Computed values

Crystal & System & Method & Remark & Δγ_GB (specific resistance change from the clean GB) [fΩ m²] & Area-normalized resistance [fΩ m²] & Mean electron reflection probability [%] & Landauer G/A [×10¹⁵ S/m²] \\
\hline
interstitial O at an asymmetric Σ75 (3 -4 0)/(2 -11 10) GB in fcc Cu, 52.2° & site no. 31 of 96 in order of increasing energy from a machine-learning potential, 1.04 solutes per nm² & r2SCAN + Landauer transport & this method missed its lab check on pure metals' clean boundaries & 0.105 & 0.301 & 26.0 & 0.8642 \\
Cl solute at the Σ5 (310)[001] STGB in bcc Mo & occupying Mo lattice sites, 1.27 solutes per nm² & PBEsol + Landauer transport & the same calculation in r2SCAN missed its lab check on pure metals' clean boundaries; may not be converged & 0.184 & 0.822 & 51.0 & 0.6204 \\
Ta guest atoms at the symmetric (11-22)[1-100] tilt boundary of hcp Ru & occupying Ru lattice sites, 1.06 solutes per nm² & PBEsol + Landauer transport & the same calculation in r2SCAN missed its lab check on pure metals' clean boundaries; may not be converged & 0.059 & 0.453 & 43.1 & 0.9518 \\
F at the Σ11 (113)[1-10] symmetric tilt grain boundary in fcc Rh & substituting for Rh, 8.35 solute atoms per nm² & PBEsol + Landauer transport & the same calculation in r2SCAN missed its lab check on pure metals' clean boundaries; the solute changed the boundary's structure & 0.373 & 0.574 & 57.4 & 0.9998 \\